Computed values

Crystal & Space group & Method & Calculated band-gap energy [eV] \\
\hline
Sc-Ta-Ru compound ScTa2Ru & Immm & HISS & 0.0 \\